When MnIO2 (R-3m, No. 166) is calculated with r²SCAN+U, the spectral reflectance R(λ) at 450 nm is 20 %, the spectral reflectance R(λ) at 550 nm is 48 %, the spectral reflectance R(λ) at 633 nm is 54 % and the spectral reflectance R(λ) at 650 nm is 55 %. We ran r²SCAN on Sc2ZrNi4Ge4 (Immm, No. 71) and found that its spectral reflectance R(λ) at 450 nm is 46 %, its spectral reflectance R(λ) at 550 nm is 51 %, its spectral reflectance R(λ) at 633 nm is 49 % and its spectral reflectance R(λ) at 650 nm is 49 %. We ran r²SCAN on Ni3AuZn2 (P4/mmm, No. 123) and found that its spectral reflectance R(λ) at 450 nm is 46 %, its spectral reflectance R(λ) at 550 nm is 56 %, its spectral reflectance R(λ) at 633 nm is 62 % and its spectral reflectance R(λ) at 650 nm is 63 %. We ran r²SCAN on TbAl2Si2 (P-3m1, No. 164) and found that its spectral reflectance R(λ) at 450 nm is 48 %, its spectral reflectance R(λ) at 550 nm is 46 %, its spectral reflectance R(λ) at 633 nm is 45 % and its spectral reflectance R(λ) at 650 nm is 45 %. When ordered Sr0.5Ca0.5Ag (P4/mmm, No. 123) is calculated with r²SCAN, the spectral reflectance R(λ) at 450 nm is 52 %, the spectral reflectance R(λ) at 550 nm is 55 %, the spectral reflectance R(λ) at 633 nm is 45 % and the spectral reflectance R(λ) at 650 nm is 46 %. We ran r²SCAN on Zr3NiBi (P21/m, No. 11) and found that its spectral reflectance R(λ) at 450 nm is 45 %, its spectral reflectance R(λ) at 550 nm is 47 %, its spectral reflectance R(λ) at 633 nm is 48 % and its spectral reflectance R(λ) at 650 nm is 48 %. We ran r²SCAN on BaNiGa3 (I4mm, No. 107) and found that its spectral reflectance R(λ) at 450 nm is 48 %, its spectral reflectance R(λ) at 550 nm is 52 %, its spectral reflectance R(λ) at 633 nm is 59 % and its spectral reflectance R(λ) at 650 nm is 61 %. When YPTe (Pnma, No. 62) is calculated with r²SCAN, the spectral reflectance R(λ) at 450 nm is 45 %, the spectral reflectance R(λ) at 550 nm is 43 %, the spectral reflectance R(λ) at 633 nm is 41 % and the spectral reflectance R(λ) at 650 nm is 41 %.